DFT results

Task: estimate the HSE06 at r²SCAN's lattice result for a substitutional nitrogen impurity at the phosphorus site complexed with a substitutional oxygen impurity at the phosphorus site in ZB InP (charge state -1, C1 symmetry, close to Cs).
Answer: mean distance from O to 3 In neighbours (for the defect's O, 64-site cell, one k-point) 2.176 Å and mean distance from N to 3 In neighbours (for the defect's N, 64-site cell, one k-point) 2.207 Å